Computed values

Task: estimate the HSE06-D3(BJ) result for the band of the bend of OH bonded to Si (mixed with the motion of the slab's own bonds; one mode per cell) at the reacting site before the step O-HfCl3* + H2 → O-HfHCl2* + HCl (earlier: HfCl4 binds at O-H and loses Cl as HCl) on OH-terminated α-cristobalite SiO2(101) with 4.9 single Si-OH groups per nm² (1.6 nm² cell) (remark: not checked against measurements; less sure, as it couples to atoms that were held).
Answer: IR intensity per cell with the field normal to the surface 40 km/mol